Computed values

[DFT (r2SCAN)] rhombohedral Zr₂Ta₂C₃ (R3̄m, #166): B0 = 244 GPa
[DFT (r2SCAN)] tetragonal BaLaPt₂Si₆ (P4mm, #99): B0 = 109 GPa
[DFT (r2SCAN)] orthorhombic KNb₃O₈ (Cmcm, #63): B0 = 68 GPa
[DFT (r2SCAN)] columbite-type MgV₂O₆: B0 = 149 GPa
[DFT (r2SCAN)] MgFeTa4O12 (Cmmm): B0 = 201 GPa
[DFT (r2SCAN)] orthorhombic MnNi (Pnma, #62): B0 = 143 GPa
[r2SCAN+rVV10] rhombohedral Na₂Pb(OH)₆ (R3̄, #148): B0 = 36 GPa
[DFT (r2SCAN)] tetragonal Ta₂RhAu (P4/nmm, #129): B0 = 214 GPa